DFT results

Crystal	Case	Method	Remark	Energy change of reaction from isolated reactants to adsorbed products [eV]
amorphous HfO₂ with 6.7 OH/nm²	reaction [C8H17S]* + Hf(NMe2)4 → NMe2* + [C8H17S]Hf(NMe2)3 (Hf(NMe2)4 = tetrakis(dimethylamido)hafnium) at a full inhibitor layer of 1-octanethiol (bound by OctSH + OH* → C8H17S* + H2O; 4.2 per nm²), in-plane cell area 1.19 nm²	HSE06-D3(BJ)//r2SCAN+rVV10	not checked against measurements; one patch of a glass that a learned potential made	2.09